With DFT-HSE06, we obtain for zinc germanium phosphide (ZnGeP2) [Aem2, no. 39] an onset of strong absorption (10 per μm) of 2.735 eV, a reflectance at 589 nm of 30.65 %, a refractive index at 589 nm of 3.475, an extinction coefficient at 589 nm of 0.128, a refractive index at 193 nm of 2.187 and an extinction coefficient at 193 nm of 2.634. As measured, ZnGeP2 (chalcopyrite, I-42d) has a refractive index of 3.09.

With DFT-r2SCAN, we obtain for cubic antiperovskite Ca3GeO [Pm-3m, no. 221] (at 3 GPa) an onset of strong absorption (10 per μm) of 1.097 eV, a reflectance at 589 nm of 33.81 %, a refractive index at 589 nm of 3.257, an extinction coefficient at 589 nm of 1.249, a refractive index at 193 nm of 1.109 and an extinction coefficient at 193 nm of 1.556.

Calculations on neptunium trichloride (NpCl3) [P6_3/m, no. 176] (+0.5% uniaxial strain along [0001]) with DFT-HSE06 yield an onset of strong absorption (10 per μm) of 3.292 eV, a reflectance at 589 nm of 15.52 %, a refractive index at 589 nm of 2.300, an extinction coefficient at 589 nm of 0.000, a refractive index at 193 nm of 2.281 and an extinction coefficient at 193 nm of 0.320.

With rev-vdW-DF2, we obtain for ruthenium tetroxide (RuO4) [C2/c, no. 15] (at 1.5 GPa) an onset of strong absorption (10 per μm) of 2.466 eV, a reflectance at 589 nm of 28.83 %, a refractive index at 589 nm of 3.319, an extinction coefficient at 589 nm of 0.003, a refractive index at 193 nm of 1.806 and an extinction coefficient at 193 nm of 0.977.

Calculations on Sr2TiPtO6 [Fm-3m, no. 225] with DFT-r2SCAN yield an onset of strong absorption (10 per μm) of 2.803 eV, a refractive index at 589 nm of 2.801, an extinction coefficient at 589 nm of 0.063, a refractive index at 193 nm of 1.716 and an extinction coefficient at 193 nm of 1.337.

With DFT-HSE06, we obtain for ZnCd3S4 [Pm, no. 6] an onset of strong absorption (10 per μm) of 4.028 eV, a reflectance at 589 nm of 16.03 %, a refractive index at 589 nm of 2.336, an extinction coefficient at 589 nm of 0.001, a refractive index at 193 nm of 2.349 and an extinction coefficient at 193 nm of 1.315.

Calculations on calcium stannate (CaSnO3) [P4/mbm, no. 127] with DFT-HSE06 yield an onset of strong absorption (10 per μm) of 5.115 eV, a reflectance at 589 nm of 9.718 %, a refractive index at 589 nm of 1.906, an extinction coefficient at 589 nm of 0.000, a refractive index at 193 nm of 2.212 and an extinction coefficient at 193 nm of 0.336.

Calculations on orthorhombic silver aluminate with DFT-HSE06 yield an onset of strong absorption (10 per μm) of 5.006 eV, a reflectance at 589 nm of 9.358 %, a refractive index at 589 nm of 1.881, an extinction coefficient at 589 nm of 0.000, a refractive index at 193 nm of 2.102 and an extinction coefficient at 193 nm of 0.478.

Calculations on Pd3ZnO6 [Cmmm, no. 65] (-1.5% uniaxial strain along [010]) with DFT-HSE06 yield an onset of strong absorption (10 per μm) of 2.691 eV, a reflectance at 589 nm of 28.86 %, a refractive index at 589 nm of 3.293, an extinction coefficient at 589 nm of 0.290, a refractive index at 193 nm of 1.827 and an extinction coefficient at 193 nm of 1.320.

Calculations on In3Al5PAs7 [Pm, no. 6] with SCAN+rVV10 yield an onset of strong absorption (10 per μm) of 2.499 eV, a reflectance at 589 nm of 32.39 %, a refractive index at 589 nm of 3.630, an extinction coefficient at 589 nm of 0.197, a refractive index at 193 nm of 1.349 and an extinction coefficient at 193 nm of 2.585.

With GW (G0W0@HSE06), we obtain for MgCdZnSe3 [P6_3mc, no. 186] an onset of strong absorption (10 per μm) of 3.940 eV, a reflectance at 589 nm of 16.41 %, a refractive index at 589 nm of 2.362, an extinction coefficient at 589 nm of 0.000, a refractive index at 193 nm of 2.476 and an extinction coefficient at 193 nm of 1.490.

With mBJ, we obtain for Ti4Co3IrSb4 [P-43m, no. 215] an onset of strong absorption (10 per μm) of 1.745 eV, a reflectance at 589 nm of 60.40 %, a refractive index at 589 nm of 6.153, an extinction coefficient at 589 nm of 3.314, a refractive index at 193 nm of 1.599 and an extinction coefficient at 193 nm of 2.009.